Computed values

Q: What does r²SCAN+rVV10 give for Au on W's site in 2H-WSe2 (P63/mmc)?
A: The Bader charge of the Au atom (defect charge +1) is 0.03 e and the Bader charge of the Au atom (defect charge 0) is 0.03 e.

Task: estimate the DFT (r2SCAN) result for Au_Zr in monoclinic zirconium oxide.
Answer: Bader charge of the Au atom (defect charge +1) 1.71 e, Bader charge of the Au atom (defect charge -1) 1.24 e, Bader charge of the Au atom (defect charge -2) 0.93 e and Bader charge of the Au atom (defect charge -3) 0.41 e

Task: estimate the DFT (r2SCAN) result for Auᵢ in ferroelectric orthorhombic hafnium dioxide.
Answer: Bader charge of the Au atom (defect charge +4) 1.22 e, Bader charge of the Au atom (defect charge +3) 1.02 e, Bader charge of the Au atom (defect charge +1) 0.36 e and Bader charge of the Au atom (defect charge -1) -0.51 e

Q: What does DFT (r2SCAN) give for Au_Si in disilicon dinitride oxide (Si₂ON₂) (Cmc2₁) (remark: this charge state isn't settled)?
A: The Bader charge of the Au atom (defect charge +1) is 1.15 e.

Q: What does r²SCAN+rVV10 give for Au_Mo in 2H-molybdenum(IV) sulfide?
A: The Bader charge of the Au atom (defect charge +1) is 0.29 e, the Bader charge of the Au atom (defect charge 0) is 0.31 e and the Bader charge of the Au atom (defect charge -2) is 0.30 e.

Q: What does DFT (r2SCAN) give for Auᵢ in B-tantalum(V) oxide?
A: The Bader charge of the Au atom (defect charge +5) is 1.71 e, the Bader charge of the Au atom (defect charge +3) is 1.21 e and the Bader charge of the Au atom (defect charge +1) is 0.52 e.

Q: What does DFT (r2SCAN) give for Auᵢ in alpha-aluminium oxide (R3̄c) (remark: this charge state isn't settled)?
A: The Bader charge of the Au atom (defect charge -3) is -2.14 e.

Task: estimate the r²SCAN+rVV10 result for Au_B in hexagonal boron nitride.
Answer: Bader charge of the Au atom (defect charge +1) 0.89 e, Bader charge of the Au atom (defect charge 0) 0.67 e, Bader charge of the Au atom (defect charge -1) 0.50 e and Bader charge of the Au atom (defect charge -2) 0.35 e

Q: What does DFT (r2SCAN) give for Au_Si in β-trisilicon tetranitride (P6₃/m) (remark: this charge state isn't settled)?
A: The Bader charge of the Au atom (defect charge +1) is 1.02 e, the Bader charge of the Au atom (defect charge 0) is 0.95 e and the Bader charge of the Au atom (defect charge -1) is 0.81 e.

Q: What does DFT (r2SCAN) give for Au on C's site in C (Fd-3m) (remark: this charge state isn't settled)?
A: The Bader charge of the Au atom (defect charge +1) is 0.52 e and the Bader charge of the Au atom (defect charge 0) is 0.43 e.

Task: estimate the DFT (r2SCAN) result for Au_Hf in hafnium zirconate (HfZrO₄) (Cmmm).
Answer: Bader charge of the Au atom (defect charge +1) 1.77 e, Bader charge of the Au atom (defect charge 0) 1.52 e, Bader charge of the Au atom (defect charge -1) 1.28 e, Bader charge of the Au atom (defect charge -2) 0.99 e and Bader charge of the Au atom (defect charge -3) 0.49 e